## dicalcium silicate (Ca2SiO4) (C2/c)
HSE06 results
calculated band gap: 6.2 eV

## Na4MgSi2Se6 (C2), neutral Mg-on-Na antisite (site 3 of 4), 26-atom cell, from the pure elements
r2SCAN results
defect formation energy: 2.0 eV

## GdPdAl (P-62m), (10-10) surface, 18.5 Å film
PET-OMat-S (machine-learned potential) results
surface energy: 1.1 J/m2

## LiRaAgAs2 (I-4m2)
HISS results
calculated band gap: 0.0 eV

## SnTiNb2S8 (Cm)
r²SCAN+D3(BJ) results
lattice constant a: 13.05 Å
lattice constant b: 3.450 Å
lattice constant c: 12.13 Å
density: 4.171 g/cm³
mean distance to the nearest neighbour: 2.456 Å
β of the conventional cell: 117.5 °

## Hg7BiO8 (Cm), dopants far apart
HSE06+D3(BJ) results
calculated widest gap near the Fermi level: 1.895 eV
calculated gap between filled and empty levels: 1.895 eV

## Sc4RuCo (I422), neutral vacancy on the Co sublattice, 24-atom cell, chemical potentials of the pure elements
PBEsol results
defect formation energy: 1.5 eV

## Sc4CNO2 (I4/mmm)
LDA results
remark: doubtful: it includes the strain energy of another functional's geometry
energy of formation: -2.6 eV/atom